With DFT-HSE06, we obtain for TiTaWMo (No. 47) a bulk modulus of 223 GPa.
With DFT-PBEsol, we obtain for Ba2La2O2SeS2 (No. 12) a bulk modulus of 39 GPa.
Calculations on KTlGe (No. 187) with MACE-MPA-0 (machine-learned potential) yield a bulk modulus of 18 GPa.
Calculations on W2MoNi (No. 123) with DFT-PBEsol yield a bulk modulus of 283 GPa.
With Stillinger-Weber (force field), we obtain for CdZn4SeTe4 (No. 160) a bulk modulus of 54 GPa.
Calculations on Hf4SiC2P (No. 187) with DFT-PBEsol yield a bulk modulus of 181 GPa.
Calculations on InSbTeO6 (No. 149) with DFT (LDA) (remark: doubtful: it relaxed to a cell whose proportions differ from the given one's by over 8%) yield a bulk modulus of 62 GPa.
Calculations on CdIrNiPb (No. 216) with SevenNet-0 (machine-learned potential) (remark: doubtful: the cell is unstable against strain in DFT) yield a bulk modulus of 128 GPa.
With DFT-PBEsol, we obtain for Sc6Co3InGa2 (No. 65) a bulk modulus of 98 GPa.
Calculations on SrLaZn2Sb2 (No. 164) with PET-MAD-S 1.6 (machine-learned potential) yield a bulk modulus of 47 GPa.
Calculations on CdZrPbO5 (No. 2) with DFT-PBEsol yield a bulk modulus of 141 GPa.
Calculations on Zr4WCr (No. 123) with DFT-PBEsol yield a bulk modulus of 118 GPa.
With DFT-PBEsol, we obtain for Ti4V2CN5 (No. 156) a bulk modulus of 302 GPa.
With DFT-r2SCAN, we obtain for MgCd2STe2 (No. 5) (remark: doubtful) a bulk modulus of 50 GPa.
Calculations on Mg5ZnSSe2Te3 (No. 6) with MACE-MPA-0 (machine-learned potential) yield a bulk modulus of 42 GPa.
Calculations on AuInSn (Pmn21) with DFT-PBEsol yield a bulk modulus of 66 GPa.